Computed values

crystal	symmetry	functional	mean atomic volume [A^3/atom]
Nb4Ge4BiSb3	I4mm, no. 107	DFT (PBEsol)	19.0